With PBEsol, we obtain for FeZnSn2O6 [#146] a magnetic moment of 0.41 μ_B/atom. With MACE-MPA-0 (machine-learned potential), we obtain for CdMnCr4Se8 [F-43m] (on the lattice of MgMnCr4Se8) a lowest optical phonon frequency at Γ (imaginary shown as negative) of 74.18 1/cm. Calculations on NbSi3C3Sn [#6] with PET-OMAD-S (machine-learned potential) yield a Voigt–Reuss–Hill shear modulus of 77.49 GPa, a Hill-averaged Young's modulus of 190.6 GPa, a polycrystalline Poisson's ratio ν (Hill average) of 0.230, a longitudinal sound speed in the polycrystalline material of 6.674 km/s, a polycrystalline transverse sound velocity of 3.953 km/s and a θD from elastic constants of 542.2 K. With PBEsol, we obtain for Sr2Sn3O8 [#12] (remark: doubtful) a harmonic average of the effective mass of holes over crystal directions of 4.963 mₑ.